{"formula": "W on Mo's site beside O on S's site in free-standing monolayer 2H-MoS2", "xc": "rev-vdW-DF2", "remark": "a lower bound, as the guest's own compounds aren't counted; not checked against measurements", "formation energy when neutral (Mo-rich, with W from bcc W and O from O2 gas) [eV]": -2.59, "formation energy when neutral (S-rich, with W from bcc W and O from O2 gas) [eV]": -3.93}